Calculations on MgCdPt4Ga2 (Cmmm, orthorhombic) with PET-MAD-S 1.6 (machine-learned potential) (remark: doubtful: the cell is unstable against strain in DFT) yield a bulk modulus of 155 GPa.
Calculations on Ti5Zn4Al (P4/mmm, tetragonal) with r2SCAN (remark: doubtful) yield a bulk modulus of 117 GPa.
Calculations on CsRb3KNaAs2 (P3m1, trigonal) with PET-OMat-S (machine-learned potential) yield a bulk modulus of 11 GPa.
With PBEsol, we obtain for Sr4SbBr5 (C2/m, monoclinic) a bulk modulus of 14 GPa.
With EAM (force field), we obtain for Ta3W2Mo (P3m1) a bulk modulus of 238 GPa.
Calculations on Ru6GaGe (P-6m2, hexagonal) with PET-OMAD-S (machine-learned potential) (remark: doubtful: the cell is unstable against strain in DFT) yield a bulk modulus of 276 GPa.
Calculations on Ge4S2SeTe (P21/m, monoclinic) with PBEsol yield a bulk modulus of 41 GPa.
With PBEsol, we obtain for Ba4Mg4Bi2SbAsH4 (Pm, monoclinic) a bulk modulus of 34 GPa.